polar o-phase (Pca21) ZrO2 (101) film with 12 layers of metal ions and vacuum on both sides, polarized along c, with OH⁻ and H⁺ bound to the positive and negative surfaces respectively, each at a coverage of 1 per 37 Å² by r2SCAN+rVV10 (remark: not checked against measurements) → change from the bulk in the spacing between cation layers 7 and 8 (counted from the polarization's positive face) -0.3 %, change from the bulk in the spacing between cation layers 8 and 9 (counted from the polarization's positive face) 0.6 %, change from the bulk in the spacing between cation layers 9 and 10 (counted from the polarization's positive face) -1.5 %, change from the bulk in the spacing between cation layers 10 and 11 (counted from the polarization's positive face) 5.1 %, change from the bulk in the spacing between cation layers 11 and 12 (counted from the polarization's positive face) -10.5 %
polar o-phase (Pca21) HfO2 (011) film with 8 layers of metal ions and vacuum on both sides, polar along c, each face carrying 4 H2O per 37 Å² cell, with 1 H⁺ fewer on the positive face and 1 more on the negative face by r2SCAN+rVV10 (remark: not checked against measurements) → change from the bulk in the spacing between cation layers 7 and 8 (counted from the polarization's positive face) -3.3 %
a free-standing (100) film of 8 cation layers cut from tetragonal (P42/nmc) Hf0.5Zr0.5O2, indexed on a 3.6 × 3.6 × 5.2 Å cell, Hf and Zr in alternate planes, with 1 H2O taken up on each face per 37 Å² cell by r2SCAN+rVV10 (remark: not checked against measurements; it may have no barrier to the lower form; sensitive to the arrangement of H; only metastable) → change from the bulk in the spacing between cation layers 7 and 8 (counted from the face with the higher vacuum level) -18.5 %